Computed values

HSE06 gives ordered Na₀.₅Li₁.₅O (space group Pn3̄m, No. 224) a calculated energy band gap of 5.39 eV.
HSE06 gives K₂BiF₅ (space group Cmcm, No. 63) a calculated energy band gap of 6.41 eV.
rev-vdW-DF2 predicts that ordered AlTe₀.₅Se₀.₅ (space group P3m1, No. 156) has a calculated energy band gap of 0.98 eV.
rev-vdW-DF2 gives SnCl₂F₂ (space group I4/mmm, No. 139) a calculated energy band gap of 2.23 eV.
an optimally tuned hybrid with spin-orbit coupling gives Ag₃RhCl₆ (space group R3, No. 146) a calculated energy band gap of 3.90 eV.
r2SCAN gives CsCl-type ScRu a calculated energy band gap of 0.00 eV.
DD-r2SCANH with spin-orbit coupling predicts that LiAuF₆ (space group R3̄, No. 148) has a calculated energy band gap of 6.64 eV.
r2SCAN gives Li2MoO4 (space group Pnma) a calculated energy band gap of 4.84 eV.